Computed values

Calculations on Ge3Si5 in Amm2 (-2.4% uniaxial strain along [010]) with Tersoff (force field) yield an E$_{strained}$ − E$_{unstrained}$ of 5.391 meV atom⁻¹ and a longitudinal stress in uniaxial tension (+) or compression (−) of -3.388 GPa.
Calculations on the Cu-Rh-Al compound CuRhAl in #47 with DFT-PBEsol yield a polycrystalline shear wave velocity of 2.796 km s⁻¹ and an elastic-constant Debye temperature T$_{D}$ of 372.6 K.
With DFT-PBE, we obtain for the indium gallium oxide InGaO$_{3}$ in #12 an electron effective mass of 0.19 m₀.
Calculations on SnSi3Ge4 in P3m1 with GFN1-xTB (tight binding) yield a volume of 24.2 Å3/atom.
With DFT (LDA), we obtain for the hafnium zirconium titanium oxide Hf$_{2}$ZrTiO$_{8}$ in #115 (+1.6% biaxial strain in the (001) plane) (remark: doubtful) a maximum first-shell Zr–neighbour separation r$_{max}$ of 2.138 Å.
With MACE-MPA-0 (machine-learned potential), we obtain for ScZn5 in P6/mmm a lowest optical-branch frequency at the BZ center (negative for an imaginary mode) of 32.48 cm^-1.
With DFT-PBE, we obtain for PbGe2Se3 in P-3m1 (+1.6% biaxial strain in the (0001) plane, other dimensions held) a mean NN distance of 2.923 Å, a min. Se–1NN distance of 2.887 Å and a maximum first-shell Se–neighbour separation r$_{max}$ of 3.098 Å.
With DFT-PBE, we obtain for Fe2Co3Ni3 in Pmmm (+3% biaxial strain in the (001) plane) a unit-cell parameter a of 3.627 Å, a unit-cell parameter b of 3.648 Å, a c-axis lattice parameter of 6.879 Å, a theoretical density of 8.477 g/cm3, a mean NN distance of 2.494 Å and a min. Ni–1NN distance of 2.487 Å.
With DFT-PBE, we obtain for KNa$_{2}$PS$_{4}$ in #121 a formation energy of -0.93 eV per atom.
With GFN1-xTB (tight binding), we obtain for a two-dimensional structure of MoSSe (+0.8% uniaxial strain in its plane, at right angles to a shortest lattice vector) a hole effective mass m$_{h}$* harmonically averaged over directions of 1.410 m₀, an E$_{strained}$ − E$_{unstrained}$ of 0.478 meV atom⁻¹ and a 2D uniaxial stress σ (positive in tension) of 0.591 N/m.
With RPBE, we obtain for the Ag-In-Sn compound AgInSn in #8 a density of states within about 0.2 eV of the Fermi energy of 0.432 states/eV per atom.
With DFT-PBE, we obtain for zinc-blende CuBr a unit-cell parameter a of 5.745 Å, a theoretical density of 5.024 g/cm3 and a mean NN distance of 2.488 Å. Experiment gives it a = 5.691 Å (sphalerite, 298 K) and a density of 5.05 g/cm³.